{"formula": "Cs2SiF6", "sg": "Fm-3m", "experiment": "formation enthalpy = -2801 kJ/mol (298 K)", "xc": "PET-MAD-S 1.6+D3(BJ) (machine-learned potential)", "enthalpy of formation [eV per atom]": -3.5}
{"formula": "tantalum niobium carbide (TaNbC2)", "sg": "P-6m2, hexagonal", "xc": "r2SCAN+SOC", "enthalpy of formation [eV per atom]": -0.3}
{"formula": "SnPbSeTe", "sg": "Pm, monoclinic", "xc": "PET-MAD-S 1.6 (machine-learned potential)", "remark": "doubtful: it includes the strain energy of another functional's geometry", "enthalpy of formation [eV per atom]": -0.5}
{"formula": "V3Cu3C", "sg": "Fd-3m", "xc": "PBE", "enthalpy of formation [eV per atom]": -0.1}